- Si(100)-(2×1):H,NH2 with one of each on every dimer and all NH2 along the same edge of the row, Si atom (in SiH3; bonded to 3 H, and to Si of the surface) of reacted Si2H6 (split into H5NSi (with NH2 from the slab, with no bond to the surface) and SiH3 (on Si)), surface coverage 0.85 nm⁻²: HSE06 ΔSCF on r2SCAN+rVV10 geometries (remark: its lab check passed, but had no case like this; other products may be lower) core-level Si 2p3/2 binding energy (from the vacuum level of the adsorbate-free surface, calibrated to one measured line) 104.30 eV, core-level Si 2p3/2 binding-energy shift (relative to the substrate's own line) 0.94 eV